We ran DFT (PBEsol) on rhombohedral GaO3Sc [R3c] and found that its energy of mixing from Sc2O3 and Ga2O3 in the R-3c structure is 29.25 meV/atom.